According to HSE, tetragonal ordered Cs<sub>0.5</sub>K<sub>0.5</sub>Cl (space group No. 123) (remark: doubtful: it includes the strain energy of another functional's geometry) has an enthalpy of mixing ΔH<sub>mix</sub> from the Fm-3m end members KCl and CsCl of 40.69 meV atom⁻¹.